DFT results

We ran PET-OMAD-S (machine-learned potential) on rhombohedral ordered GaP$_{0.25}$As$_{0.5}$Sb$_{0.25}$ in R3m (remark: without LO-TO splitting) and found that its highest Γ-point phonon frequency is 347 cm-1.

We ran AK13 on tetragonal ordered SrGe$_{0.5}$Si$_{0.5}$N$_2$ in I-4 and found that its calculated band gap E$_g$ is 4.48 eV.

We ran SevenNet-l3i5 (machine-learned potential) on Ti3NbMoGe3 in P4mm (remark: doubtful: it relaxed to a cell whose proportions differ from the given one's by over 8%) and found that its minimum optical phonon frequency ω$_{min}$ at the Γ point (imaginary modes negative) is 66.67 cm-1.

We ran DFT-HSE06 on Ag3VS3Se in R3m (remark: doubtful) and found that its electron effective mass is 4.11 m₀.

We ran rVV10 on triclinic ordered MoS$_{0.5}$Se$_{1.5}$ in P-1 and found that its minimum optical phonon frequency ω$_{min}$ at the Γ point (imaginary modes negative) is 108.2 cm-1.

We ran DFT-PBEsol on CsSbTe2 in R-3m and found that its minimum optical phonon frequency ω$_{min}$ at the Γ point (imaginary modes negative) is 46.10 cm-1.

When tetragonal Mg$_2$La$_2$Pd in I4/mmm is calculated with PET-OMAD-S (machine-learned potential), the C$_{44}$ is 20.51 GPa, the Poisson's ratio (Hill) is 0.364, the longitudinal sound velocity v$_l$ (polycrystalline) is 3.335 km s⁻¹, the transverse wave speed c$_T$ in a polycrystalline solid is 1.540 km s⁻¹ and the Debye temperature from elastic constants is 173.7 K.

We ran DFT-r2SCAN on tetragonal Nb$_3$Ru$_4$Ag in I4/mmm and found that its electronic density of states near the Fermi level (within about 0.2 eV) is 0.356 states/eV per atom.

We ran DFT (LDA) on tetragonal ordered Sc$_{0.5}$In$_{0.5}$N in P4/nmm (+1.5% (001) biaxial strain) and found that its calculated band gap E$_g$ is 0.39 eV.

We ran DFT-PBEsol on tetragonal EuVNiAs$_2$ in I-4m2 and found that its transverse wave speed c$_T$ in a polycrystalline solid is 2.226 km s⁻¹ and its Debye temperature from elastic constants is 283.8 K.

When cubic PtMg$_2$ in Fm-3m is calculated with MS-PBEl (remark: doubtful), the electronic density of states near the Fermi level (within about 0.4 eV) is 0.317 states/eV per atom.

When orthorhombic Si$_5$C in Imm2 (external pressure of 3 GPa) is calculated with DFT (LDA), the cell volume per atom is 15.6 Å^3/atom.

When BaZn in P4/mmm is calculated with DFT-PBEsol, the cell volume per atom is 31.8 Å^3/atom.

We ran PET-MAD-S 1.6 (machine-learned potential) on orthorhombic Ge$_2$Sn$_4$SiC in Amm2 (uniaxially strained by -1.6% along [100]) (remark: without LO-TO splitting) and found that its highest Γ-point phonon frequency is 511 cm-1.

When LuAs₂P in Pm, no. 6 is calculated with PET-OMat-S (machine-learned potential) (remark: without LO-TO splitting), the highest Γ-point phonon frequency is 322 cm-1.

We ran PET-OMAD-S (machine-learned potential) on Ag2Al2S2TeSe in P1 and found that its heat of formation is -0.57 eV/atom.